Task: estimate the AM05 result for the neutral point defect V_Ga in Ti3Co2Ga3 [P31m] (supercell size: 24 atoms).
Answer: density of states within about 0.4 eV of the Fermi energy 0.680 states/eV per atom

Q: What does HSE06 give for plutonium monosilicide [Pnma]?
A: The density of states within about 0.4 eV of the Fermi energy is 0.315 states/eV per atom, the spin polarisation near the Fermi level is 14.95 % and the highest spin magnetic moment among all atomic sites is 5.075 Bohr magnetons.

Task: estimate the PBEsol result for Ca3Ta3WN7Cl [Cm] (mid pair).
Answer: density of states within about 0.4 eV of the Fermi energy 0.273 states/eV per atom

Q: What does r2SCAN give for ZnAl5 [P2/m]?
A: The density of states within about 0.4 eV of the Fermi energy is 0.333 states/eV per atom.